Q: What does PBEsol give for AlFeHfPt [No. 216]?
A: The mean atomic volume is 14.9 Å³ per atom.